transition-state theory on r2SCAN+rVV10 predicts that the reaction C4H9S* + H* → BuSH at a full inhibitor layer of butanethiol (bound by BuSH + NH2* → C4H9S* + NH3; 3.8 per nm²) on amine-functionalized monoclinic HfO2(001) bearing 3.8 bridging NH2 and 3.8 bridging OH groups per square nanometer (supercell area of 1.06 nm²) (remark: this method missed its lab check on layers' densities and losses; a lower path may exist; the slab has a lower form) has an Ea(forward, 250 °C) in the Arrhenius rate law of 0.99 eV, a log10 of the forward pre-exponential factor (in s⁻¹) at 250 °C of 13.7, a log10(kf/s⁻¹) at 250 °C of 4.2 and a log10(k_rev/s⁻¹) at 250 °C of 8.3.

r2SCAN+rVV10 gives dicobalt hexacarbonyl tert-butylacetylene adsorbed on a full inhibitor layer of butanethiol (bound by BuSH → C4H9S* + ½ H2; 5.6 per nm²), less one molecule per cell, on clean TiN (100) facet (supercell area of 1.78 nm²) (remark: its electronic state is in doubt; the reference layer relaxed to a lower form) a shortest distance from the molecule's O to an inhibitor's H of 2.48 Å, a Co height of the precursor above the pristine layer's top heavy atom of 2.2 Å and a Q_Bader(adsorbate) of -0.03 e.